Calculated properties

tetragonal InBO2 [P41] by r²SCAN => spontaneous polarization 12.4 μC/cm², switching energy barrier ΔE (upper limit) 34.3 meV atom⁻¹, polar well depth ΔE per atom (upper bound) 34.3 meV atom⁻¹, ideal polarisation reversal field (upper limit) 45.3 MV/cm, energy difference ΔE (non-polar reference minus polar structure) 34.3 meV atom⁻¹